We ran binary-encounter-Bethe (BEB) theory on Hartree-Fock orbitals with an ωB97M-V threshold on gaseous Rh(thd) (name: (2,2,6,6-tetramethyl-3,5-heptanedionato)rhodium) (remark: not checked against measurements; Hartree-Fock's electronic state may differ from DFT's; a ground state's spin is unsure; spin-contaminated) and found that its maximum total EI cross section is 35.8 Å² and its electron ionization (EI) cross-section peak energy is 78 eV. When gaseous SiHMe3 (name: trimethylsilane) is calculated with binary-encounter-Bethe (BEB) theory on Hartree-Fock orbitals with an ωB97M-V threshold (remark: not checked against measurements), the Maxwellian electron-impact ionization rate coefficient at Te = 2 eV is 2.3e-16 m³/s, the Maxwellian electron-impact ionization rate coefficient at Te = 3 eV is 2.1e-15 m³/s, the Maxwellian electron-impact ionization rate coefficient at Te = 5 eV is 1.6e-14 m³/s and the Maxwellian electron-impact ionization rate coefficient at Te = 10 eV is 8.6e-14 m³/s. We ran transition-state theory on r2SCAN+rVV10 on the reaction O-SiMe2(NMe2)* + H2O → O-SiMe(NMe2)(OH)* + CH4 (co-reactant's ligand exchange; following O-H* + SiMe2(NMe2)2 → O-SiMe2(NMe2)* + HNMe2; the grafted Si is bonded to one O of the surface) on hydroxylated (101) surface of α-cristobalite SiO₂, 4.9 OH nm⁻², all single silanols (in-plane supercell area 1.63 nm²) (remark: this method missed its lab check on barriers; a higher saddle may lie on the way) and found that its log10(k/s⁻¹) from the adsorbed state at 300 °C is -7.3 and its log10(k/s⁻¹) from the adsorbed state at 400 °C is -4.3. We ran DD-PBE0 on r2SCAN geometries on an additional ruthenium atom in the amorphous Zr₂Al₂O₇ matrix (Fermi level in the centre of the gap) (remark: not checked against measurements; a learned potential made the glass) and found that its lowest-energy charge state is 2 e. When an In atom (bonded to 5 O; 3.21 Å from the defect) at an O vacancy holding one H (charge +1; as H on metal; the missing O was bonded to 2 In and 1 Ga; nearest metals In at 2.0 Å, Ga at 2.0 Å, In at 2.1 Å, Ga at 3.0 Å and In at 3.5 Å) in low-density amorphous InGaZnO₄ (5.24 g/cm³) is calculated with HSE06 on r2SCAN geometries (remark: such values missed their lab check, which had only other elements; a learned potential made the glass), the indium-115 quadrupolar coupling C_Q is 231 MHz. We ran harmonic transition-state theory on rev-vdW-DF2 on the decomposition step of surface-bound cyclic CCH₂CH₂CCHCH₂CH₂CH to cyclic CCCH₂CH₂CCHCH₂CH₂ plus adsorbed H on Ir(211) (remark: this method missed its lab check on barriers) and found that its base-10 logarithm of the forward reaction rate constant in s⁻¹ at 200 °C is 13.0, its base-10 logarithm of the forward reaction rate constant in s⁻¹ at 300 °C is 13.1, its base-10 logarithm of the forward reaction rate constant in s⁻¹ at 400 °C is 13.1 and its log10 of the reverse rate constant in s⁻¹ at 300 °C, per site at unit coverages is 4.4. We ran PBE0-D3(BJ)//ωB97X-D3(BJ) on the gas-phase ion-pair formation e⁻ + Ru(Me-amd)2(CO)2 → Ru(Me-amd)2(CO)⁻ (rearranged) + CO⁺ + e⁻ (Me-amd: N,N'-dimethylacetamidinato) (remark: not checked against measurements) and found that its Eth (thermochemical, 0 K) is 15.08 eV. We ran ωB97X-D3(BJ) on gaseous MeSH⁺ (doublet, cation of: methanethiol) and found that its Hirshfeld charge of the CH₃ group is 0.31 e, its Hirshfeld charge of the SH group is 0.69 e, its spin population (Hirshfeld) of the CH₃ moiety is 0.13 and its spin population (Hirshfeld) of the SH moiety is 0.87. When carbon in an interstitial position (Cᵢ) in monoclinic HfO₂ (P2₁/c, monoclinic) (N↑ − N↓ equivalent to 0 μB at q = +4 and 1 μB at q = +3, higher-lying local minimum at q = +4) is calculated with DD-r2SCAN (remark: one charge is never the lowest (negative U); such values missed their lab check), the vertical luminescence energy for conduction-band electron capture, initial defect charge +4 is 1.59 eV and the vertical photoionization energy for electron emission from charge state +3 is 6.05 eV. When gaseous InH2(NH2) (name: amidodihydridoindium) is calculated with ωB97M-V//ωB97X-D3(BJ) (remark: not checked against measurements), the vertical ionisation energy (VIE) is 9.25 eV, the adiabatic ionization energy is 8.58 eV, the AEA is 0.29 eV and the VDE (anion) is 1.03 eV. When RuAl (Pm-3m) (in compression along [111], other stresses relaxed) is calculated with r²SCAN (remark: past the first instability in r2SCAN), the lateral strain normal to both the load axis and [11̄0] at 12% axial compression is 3.0 %, the lateral strain normal to both the load axis and [11̄0] at 14% axial compression is 3.6 %, the lateral strain normal to both the load axis and [11̄0] at 16% axial compression is 4.3 %, the lateral strain normal to both the load axis and [11̄0] at 18% axial compression is 5.0 %, the lateral strain normal to both the load axis and [11̄0] at 20% axial compression is 5.9 % and the lateral strain normal to both the load axis and [11̄0] at 22% axial compression is 6.7 %. When a shorted capacitor of polar (Pca21) HfO2 (001) between RhAl(110) electrodes (8 cation planes thick, CsCl-type RhAl strained to fit the film, abrupt single-domain model, polarization counted from cubic fluorite) is calculated with LDA on r2SCAN+rVV10 geometries (remark: not checked against measurements), the out-of-plane electric field in the film (negative when opposite to the polarization) is 1.9 MV/cm. We ran rev-vdW-DF2 on the reaction MoO2Cl2(g) + 2/3 NH3(g) → Mo(s) + 1/3 N2(g) + O2(g) + 2 HCl(g) (remark: this method missed its lab check, putting depositions too far uphill) and found that its reaction energy (electronic) is 5.92 eV, its reaction free energy at 200 °C with each gas at 1 bar is 4.69 eV, its reaction free energy at 300 °C with each gas at 1 bar is 4.48 eV and its reaction free energy at 400 °C with each gas at 1 bar is 4.27 eV. When GaFCl₂⁺ → F⁺ + GaCl₂ in the gas phase is calculated with ωB97M-V//ωB97X-D3(BJ) (remark: not checked against measurements), the fragmentation energy at 0 K is 10.87 eV. When the reaction [C4H7O2]* + MoCl5 → Cl* + [C4H7O2]MoCl4* at a full inhibitor layer of butanoic acid (bound by nPrCOOH + OH* → C4H7O2* + H2O; 4.5 per nm²) on a-Al₂O₃ with a surface OH coverage of 7.2 per nm² (A = 1.11 nm², P = 10 Pa) is calculated with transition-state theory on optB88-vdW//r2SCAN+rVV10 (remark: not checked against measurements; from a constrained structure, not a true saddle; one patch of a glass that a learned potential made; the constraint may raise the top; the slab has a lower form; with estimated vibrations), the Arrhenius activation energy for reaction from the adsorbed state (400 °C) is 0.81 eV, the log10 of the rate constant from the adsorbed state in s⁻¹ at 400 °C is 4.3 and the log10 of the site-normalized forward reaction rate in s⁻¹ at 400 °C, treating the reaction as irreversible is -3.6. We ran rev-vdW-DF2 on the reaction Ru(chd)* → Ru(cyclo[CH2CHCHCHCHCH])* + H* on Ru(10-15) (chd: 1,3-cyclohexadiene) (remark: this method puts whole depositions too far uphill) and found that its reaction energy with each species adsorbed separately is -0.43 eV. When C on Si's site next to interstitial Cl in diamond cubic Si (Fd-3m) (charge +1, C1 symmetry) is calculated with RPBE at r2SCAN's lattice, the d_min(C–Si) at the defect (64-atom host supercell, 1 k-point) is 1.945 Å and the mean Cl–Si distance over 2 neighbors of the defect Cl atom in a 64-site cell with one k-point is 2.169 Å. We ran ωB97M-V//ωB97X-D3(BJ) on the gas-phase dissociative ionization e⁻ + ZnMe(CH2SiMe3) → Zn(CH2SiMe3) + CH3⁺ + 2 e⁻ (remark: not checked against measurements) and found that its Eth (thermochemical, 0 K) is 12.90 eV. We ran RPBE on Ru segregated at the Σ9 (221)[11̄0] symmetric tilt grain boundary in fcc Cu (area per solute atom of 0.77 nm²) (remark: the same calculation in r2SCAN missed its lab check) and found that its minimum segregation energy over all sites, relative to a substitutional site in bulk Cu (negative if bound) is 0.03 eV. When a free-standing (001) slab of monoclinic (P21/c) Hf₀.₅Zr₀.₅O₂ with 3 cation layers (Hf and Zr ordered on alternating planes, unpassivated) is calculated with HSE06 on r2SCAN+rVV10 geometries (remark: not checked against measurements; it may have no barrier to the lower form; only metastable), the E_surf (mean of both faces) is 1.74 J/m2, the energy difference E − Em (m: bulk monoclinic P21/c phase) is 960.9 meV per cation and the abs(E_vac(top face) − E_vac(bottom face)) is 0.28 eV. When a pair of neutral As and Ba atoms in vacuum (lowest state found, referenced to the free atoms) is calculated with scalar-relativistic Hartree-Fock (remark: not checked against measurements), the interaction energy ΔE_int at 1.3 Å is 73.13 eV, the interaction energy ΔE_int at 1.4 Å is 50.58 eV, the interaction energy ΔE_int at 1.5 Å is 34.97 eV, the interaction energy ΔE_int at 1.6 Å is 24.24 eV, the interaction energy ΔE_int at 1.8 Å is 11.77 eV and the interaction energy ΔE_int at 2 Å is 5.534 eV. When Si on an outer site of N in free-standing monolayer MoSi2N4 is calculated with dielectric-dependent range-separated hybrid r2SCAN (remark: a shallow level, mostly set by the cell's size; depends on the cell's size; such values missed their lab check), the (0/1-) acceptor level above the valence band is 0.74 eV, the (0/1-) acceptor level below the conduction band is 2.11 eV and the Fermi-level position of the 0/-1 charge-state transition, with the vacuum level as zero is -5.28 eV. When a C atom (in C6H19N2Si, which has no bond to the surface; bonded to 3 H and N; C-N 1.46 Å) of reacted SiMe2(NMe2)2 (turned into C6H19N2Si (with H from the slab, with no bond to the surface)) on hydroxylated anatase TiO2(001), with 4.7 terminal OH per nm² (coverage 0.78 per nm²) is calculated with r2SCAN ΔSCF on r2SCAN+rVV10 geometries (remark: its lab check passed, but had no case like this; the real surface's full reconstruction is left out; other products may be lower), the C 1s core-level binding energy (CLBE, from the surface's pre-adsorption vacuum level, aligned to one measured peak) is 291.13 eV. When P on In's site in zinc-blende InP (F-43m) (charge +2, atom: In with 4 P at 2.54 to 2.68 Å, 4.1 Å from the defect) is calculated with HSE06 ΔSCF on r2SCAN geometries (remark: such values missed their lab check, which had only other elements; one k-point can split like atoms by about 0.3 eV), the In 3d binding energy shift with respect to the pristine bulk is 0.59 eV.